compound & space group & method & result & observed \\
\hline
Pd5Se2 & C2/c & phonons alone in PBEsol, at 300 K & electron mean free path at 300 K 2.3 nm & - \\
V4C3 & Cmmm, orthorhombic & phonons alone in PBEsol, at 300 K & electron mean free path at 300 K 4.6 nm & - \\
Hf4C3O & Cmmm, orthorhombic & the Boltzmann equation for a metal (on r²SCAN's electron-phonon coupling, with PBEsol's spin-orbit correction) & electron mean free path at 300 K 9.8 nm; phonon-limited electrical resistivity at 300 K 15.89 μΩ·cm; line resistivity at 8 nm linewidth and 300 K (square cross-section, r2SCAN with any spin-orbit coupling correction) 22.8 μΩ·cm; Drude momentum relaxation time of electrons at 300 K in r2SCAN, with any spin-orbit coupling correction included 11.4 fs; maximum-to-minimum directional resistivity ratio from r2SCAN with any spin-orbit coupling correction 1.32; ρph(300 K) along the best-conducting direction (r2SCAN, SOC-corrected where applicable) 14.24 μΩ·cm & - \\
Hf6NiSb2 & P-62m, hexagonal & the Boltzmann equation for a metal (on r²SCAN's electron-phonon coupling, with PBEsol's spin-orbit correction) & electron mean free path at 300 K 4.2 nm; phonon-limited electrical resistivity at 300 K 46.20 μΩ·cm; line resistivity at 8 nm linewidth and 300 K (square cross-section, r2SCAN with any spin-orbit coupling correction) 20.3 μΩ·cm; Drude momentum relaxation time of electrons at 300 K in r2SCAN, with any spin-orbit coupling correction included 9.9 fs; maximum-to-minimum directional resistivity ratio from r2SCAN with any spin-orbit coupling correction 13.29; ρph(300 K) along the best-conducting direction (r2SCAN, SOC-corrected where applicable) 17.72 μΩ·cm & - \\
Y6IrS5 & C2/m & phonons alone in PBEsol, at 300 K & electron mean free path at 300 K 3.6 nm & - \\
Hf4GaC2 & Cmcm, orthorhombic & phonons alone in PBEsol, at 300 K & electron mean free path at 300 K 5.4 nm & - \\
NdCd6 & P4/mmm & phonons alone in PBEsol, at 300 K & electron mean free path at 300 K 3.5 nm & - \\
Ti2CuSi4 & Cmcm, orthorhombic & phonons alone in PBEsol, at 300 K & electron mean free path at 300 K 9.0 nm & - \\
Y4ThN5 & I4/m, tetragonal & the Boltzmann equation for a metal (on r²SCAN's electron-phonon coupling, with PBEsol's spin-orbit correction) & electron mean free path at 300 K 13.6 nm; phonon-limited electrical resistivity at 300 K 18.02 μΩ·cm; line resistivity at 8 nm linewidth and 300 K (square cross-section, r2SCAN with any spin-orbit coupling correction) 40.3 μΩ·cm; Drude momentum relaxation time of electrons at 300 K in r2SCAN, with any spin-orbit coupling correction included 16.4 fs; maximum-to-minimum directional resistivity ratio from r2SCAN with any spin-orbit coupling correction 1.03; ρph(300 K) along the best-conducting direction (r2SCAN, SOC-corrected where applicable) 17.63 μΩ·cm & - \\
AuCdSn & F-43m, cubic & the Boltzmann equation for a metal (on r²SCAN's electron-phonon coupling, with PBEsol's spin-orbit correction) & electron mean free path at 300 K 14.8 nm; phonon contribution to the electrical resistivity at 300 K at the r2SCAN level, with any spin-orbit coupling (SOC) correction included 9.45 μΩ·cm; line resistivity at 8 nm linewidth and 300 K (square cross-section, r2SCAN with any spin-orbit coupling correction) 24.2 μΩ·cm; Drude momentum relaxation time of electrons at 300 K in r2SCAN, with any spin-orbit coupling correction included 12.0 fs; maximum-to-minimum directional resistivity ratio from r2SCAN with any spin-orbit coupling correction 1.00; ρph(300 K) along the best-conducting direction (r2SCAN, SOC-corrected where applicable) 9.45 μΩ·cm & - \\
Sc2MgO & R-3m, rhombohedral & phonons alone in r²SCAN, at 300 K & electron mean free path at 300 K 4.6 nm & - \\
Mo3Si4 & I4/mmm & phonons alone in PBEsol, at 300 K & electron mean free path at 300 K 11.1 nm & - \\
La3S4 & I4/mmm, tetragonal & phonons alone in r²SCAN, at 300 K & electron mean free path at 300 K 8.4 nm; phonon-limited electrical resistivity at 300 K 38.01 μΩ·cm & La3S4 (cubic, I-43d): resistivity 350 μΩ cm (300 K) \\
Ca2Pd2Ge & Fdd2, orthorhombic & phonons alone in PBEsol, at 300 K & electron mean free path at 300 K 8.8 nm & - \\
HfPd5 & Cmmm, orthorhombic & phonons alone in PBEsol, at 300 K & electron mean free path at 300 K 26.5 nm & - \\
Hf3N & R-3c, rhombohedral & the Boltzmann equation for a metal (on r²SCAN's electron-phonon coupling, with PBEsol's spin-orbit correction) & electron mean free path at 300 K 2.4 nm; phonon-limited electrical resistivity at 300 K 78.73 μΩ·cm; line resistivity at 8 nm linewidth and 300 K (square cross-section, r2SCAN with any spin-orbit coupling correction) 62.8 μΩ·cm; Drude momentum relaxation time of electrons at 300 K in r2SCAN, with any spin-orbit coupling correction included 7.6 fs; maximum-to-minimum directional resistivity ratio from r2SCAN with any spin-orbit coupling correction 2.09; ρph(300 K) along the best-conducting direction (r2SCAN, SOC-corrected where applicable) 51.32 μΩ·cm & - \\